Simulation summary

| Crystal | Case | Theory | Remark | Result |
|---|---|---|---|---|
| 5-atom Fe cluster on the bare GaN(10$\bar{1}$0) surface | unreacted with the surface | rev-vdW-DF2 | the same calculation in r2SCAN+rVV10 missed its lab check | energy of the heaped or upright form relative to the flat-lying form 0.67 eV |
| amorphous multicomponent oxide with In, Ga and Zn cations in a mole ratio of 5:1:6 | Zn atom (bonded to 4 O; 2.94 Å from the defect) at an O vacancy with one H 2.4 Å away (charge -1; as H on metal; the missing O was bonded to 1 In and 2 Zn; the metals nearest to the vacant site are Zn at 1.5 Å, Zn at 1.6 Å, In at 2.4 Å, Zn at 2.8 Å and Zn at 2.9 Å) | r2SCAN | not checked against measurements; a learned potential made the glass; it may ionize in a larger cell; metals trap two of the electrons, and in HSE06 such forms are almost never as stable as charge +1; without the cell's charged background, about 0.2 eV higher per unit of positive charge; with the core hole its sign may differ | Zn 1s binding energy shift without final-state effects, relative to the Zn average in the defect-free film 0.21 eV; initial-state zinc 1s core-electron binding energy minus that of the same atom without the defect -0.06 eV |
| diamond(111):H at full coverage (one H per topmost C atom) | ordered monolayer of the alkene C8H8 (C-H* + R-CH=CH2 → C-CH2CH2R*, R = phenyl), areal density 4.56 nm⁻², 2-molecule supercell | BEEF-vdW on rev-vdW-DF2 geometries | not checked against measurements | monolayer formation energy per molecule from the uncoated substrate and the vapor (negative values favorable) -0.13 eV |
| amorphous In-Ga-Zn oxide (In:Ga:Zn = 3:2:1) | O atom (bonded to 1 In and 2 Ga at 1.79 to 2.04 Å), defect-free, quenched sample 7 | r2SCAN | such values missed their lab check; a learned potential made the glass | oxygen-17 quadrupolar coupling C_Q 6.07 MHz; electric field gradient asymmetry parameter 0.06 |